According to r²SCAN, the Cu2 In2 Mg1 S5 (010) surface (Cm, No. 8) (7.9-Å-thick slab) has a surface energy γ of 0.55 J/m². According to HSE, LuSc3C3 (Cc) has a polycrystalline shear wave velocity of 3.326 km/s and a θ<sub>D</sub> from the mean sound velocity of 456.9 K. According to MACE-MPA-0 (machine-learned potential), C4 Ta1 V5 (C2/m, No. 12) has a lowest Γ-point phonon frequency excluding acoustic modes (imaginary reported as negative) of 35.71 cm-1. According to r²SCAN, Fe1 La1 Ru1 Si2 (I-4m2, No. 119) has a density of states within about 0.4 eV of the Fermi energy of 0.604 states/eV per atom. According to OFR2, a neutral Bi self-interstitial (Bi<sub>i</sub>) in Bi1 Ga1 Ge2 Te5 (R3m, No. 160) (36-atom supercell, referenced to the pure elements) (remark: doubtful: it includes the strain energy of another functional's geometry) has a defect formation enthalpy ΔH<sub>f</sub> of 0.11 eV. According to r²SCAN+rVV10, the Ba1 La1 Si2 (100) surface (Cmcm, No. 63) (6.8-Å-thick slab) has a density of states within about 0.2 eV of the Fermi energy of 0.822 states/eV per atom. At the SevenNet-0 (machine-learned potential) level, the Cu1 Hf1 Pd2 (100) surface (I4/mmm, No. 139) (7.9-Å-thick slab) shows a surface energy γ of 1.45 J/m². According to r²SCAN, the (100) surface of CrB-type NbB (Cmcm) (6.6 Å film) has a surface energy γ of 4.00 J/m². According to PET-OMAD-S (machine-learned potential), S1 Se1 Sr3 Te1 (C2/m, No. 12) has a K<sub>0</sub> of 43 GPa. At the GGA-PBEsol level, the Au1 La3 S6 (110) surface (P-1, No. 2) (10.7-Å-thick slab) (remark: doubtful: the cells may differ in a second way, such as a distortion that only some of them made, so their differences needn't come from the stated change) shows an ionization energy of 5.42 eV. According to HSE, a neutral vacancy on the W sublattice (VW) in Si2 Ta2 W1 (P4/mbm, No. 127) (30-atom supercell, referenced to the pure elements) (remark: doubtful: it includes the strain energy of another functional's geometry) has a defect formation enthalpy ΔH<sub>f</sub> of 1.87 eV. According to rVV10, a neutral Cl interstitial in W6PCl17 (Imm2) (24-atom cell) has a total spin magnetic moment of the cell of 1.002 Bohr magnetons and a largest single-site spin moment (m<sub>max</sub>) of 0.638 Bohr magnetons.